{"formula": "Mo2 S2 Se1 Te1", "sg": "P3m1, No. 156", "xc": "PET-MAD-S 1.6+D3(BJ) (machine-learned potential)", "average volume per atom [Å3/atom]": 20.1}